- Sc2AlP3 in P-6m2, on the lattice of Sc2AlAs3: optB88-vdW density of states N(E) averaged over approximately E_F ± 0.2 eV 0.180 states/eV per atom
- LiAg7O4 in No. 12: SevenNet-l3i5+D3(BJ) (machine-learned potential) (remark: doubtful: it relaxed to a cell whose proportions differ from the given one's by over 8%) average volume per atom 17 Å^3/atom